With r²SCAN, we obtain for Au2In2Ga [P63/mmc] a computed Eg of 0.0 eV. Calculations on Pt3SbSe5 [R3] with r²SCAN yield a computed Eg of 0.0 eV. Calculations on Li4Fe3F12 [P312] with r2SCAN+U yield a computed Eg of 0.9 eV. Calculations on Ba2NBr [R-3m] with DD-RSH-CAM with spin-orbit coupling yield a computed Eg of 2.5 eV. Calculations on Li3Ag3Sb2S6 [P1] with HSE yield a computed Eg of 2.3 eV. With HSE, we obtain for BiBr3 (bismuth bromide) [P21/c] a computed Eg of 3.4 eV. Calculations on Cs3SbBr6 [R-3] with r2SCAN+rVV10 yield a computed Eg of 3.3 eV. With HSE, we obtain for Mn5As2Te2 [P-3m1] a computed Eg of 1.1 eV. With HSE, we obtain for PbCl2 (lead chloride) [Fm-3m] a computed Eg of 4.4 eV. In experiments on PbCl2 (orthorhombic, Pnma), the band gap is 4.86 eV (5 K, from n=1 and n=2 excitons, assumed hydrogenic, exciton series). Calculations on KCr3As3 [P21/m] (spin polarisation off) with r2SCAN+rVV10 yield a computed Eg of 0.0 eV. With GGA-PBE, we obtain for Ti2SF [P63/mmc] a computed Eg of 0.0 eV. Calculations on rocksalt rubidium fluoride with HSE yield a computed Eg of 7.6 eV. Measurements on it find a band gap of 10.4 eV. Calculations on SrAl2O(BO3)2 [R32] with HSE yield a computed Eg of 6.4 eV. Calculations on Na2BeB2O5 [C2/c] with r2SCAN+rVV10 yield a computed Eg of 5.7 eV. Calculations on CaHg2CdF6 [P4/nmm] with GGA-PBEsol yield a computed Eg of 2.0 eV. Calculations on rocksalt indium antimonide with r²SCAN yield a computed Eg of 0.0 eV. As measured, InSb (sphalerite, F-43m) has a band gap of 0.18 eV (at Γ).